Task: estimate the r²SCAN+rVV10 result for NiWN2 (#194).
Answer: net magnetization 0.00 μB per atom

Task: estimate the r²SCAN+U result for MoTcO5 (#85).
Answer: net magnetization 0.00 μB per atom

Q: What does r2SCAN meta-GGA give for LiSbO3 (#148)?
A: The net magnetization is 0.00 μB per atom.

Q: What does r2SCAN meta-GGA give for Ag2PdCl5 (#2)?
A: The net magnetization is 0.00 μB per atom.

Task: estimate the r²SCAN+U result for La3FeO6 (#36).
Answer: net magnetization 0.50 μB per atom

Q: What does r2SCAN meta-GGA give for Nb2C2H (#194)?
A: The net magnetization is 0.00 μB per atom.

Q: What does r2SCAN meta-GGA give for Zr2AlSi (#109)?
A: The net magnetization is 0.00 μB per atom.

Task: estimate the r2SCAN meta-GGA result for Lu3Cd (#194).
Answer: net magnetization 0.13 μB per atom

Q: What does r2SCAN meta-GGA give for LaYSi2 (#109)?
A: The net magnetization is 0.12 μB per atom.

Task: estimate the r2SCAN meta-GGA result for La2CoN (P-3m1) (remark: the magnetic order is undecided).
Answer: net magnetization 0.12 μB per atom

Task: estimate the r2SCAN meta-GGA result for NaCd2 (Fd-3m).
Answer: net magnetization 0.00 μB per atom

Q: What does r²SCAN+rVV10 give for AuInSe2 (#121)?
A: The net magnetization is 0.00 μB per atom.

Q: What does r²SCAN+rVV10 give for Cu3SbSe3 (Pnma)?
A: The net magnetization is 0.00 μB per atom.

Q: What does r2SCAN meta-GGA give for CuTaS2 (#194)?
A: The net magnetization is 0.00 μB per atom.

Q: What does r²SCAN+U+rVV10 give for VBr2Cl (#12)?
A: The net magnetization is 0.00 μB per atom.

Q: What does r2SCAN meta-GGA give for Y6Pt7As5 (#189)?
A: The net magnetization is 0.00 μB per atom.

Task: estimate the r²SCANh result for HfTiO4 (#13).
Answer: net magnetization 0.00 μB per atom

Task: estimate the r²SCAN+rVV10 result for K2Ti6O13 (#8).
Answer: net magnetization 0.00 μB per atom

Task: estimate the r²SCAN+rVV10 result for Sn2Mo3O8 (#160).
Answer: net magnetization 0.00 μB per atom

Q: What does HSE06 hybrid DFT give for Li2MgGe (#225)?
A: The net magnetization is 0.00 μB per atom.

Task: estimate the r2SCAN meta-GGA result for Rb2Ba3O3F2 (#139).
Answer: net magnetization 0.00 μB per atom

Task: estimate the r²SCAN+rVV10 result for RbAuF4 (#140).
Answer: net magnetization 0.00 μB per atom

Task: estimate the r2SCAN meta-GGA result for MgFeH4 (#63).
Answer: net magnetization 0.00 μB per atom

Q: What does r2SCAN meta-GGA give for NbRuPd2 (#123)?
A: The net magnetization is 0.00 μB per atom.